Calculated properties

1. Zn$_{23}$SiS$_{24}$ (Cm): r²SCAN formation energy -0.91 eV atom⁻¹